Calculated properties

When Ge7Si (P-43m) is calculated with r2SCAN+rVV10, the shear modulus is 57 GPa and the Young's modulus is 138 GPa.

When the (1 0 1) surface plane of Ga<sub>8</sub>FeSc<sub>2</sub> (P4/mmm) is calculated with r2SCAN, the surface energy is 1.21 J/m².

When TlBrCl (Fmm2) is calculated with HSE06, the calculated band gap is 2.62 eV.

We ran r2SCAN on BiScO2 (P63/mmc) and found that its bulk modulus is 131 GPa.

We ran r2SCAN on Mn<sub>2</sub>Si (I4/mmm) and found that its net moment is 0.00 μB per atom.

When the (1 1 0) surface plane of ordered Ta<sub>0.25</sub>Nb<sub>0.75</sub> (Fm-3m) is calculated with r2SCAN, the adsorption energy of F by r2SCAN is -2.216 eV.

When a V<sub>Ag</sub><sup>0</sup> center in BiAg<sub>3</sub>Se<sub>3</sub> (R3c) is calculated with r2SCAN+rVV10, the change of the net moment by a vacancy is 0.00 μB.

We ran r2SCAN+U on Mn<sub>23</sub>GeF<sub>48</sub> (P1) and found that its volume is 13.0 Å³ per atom.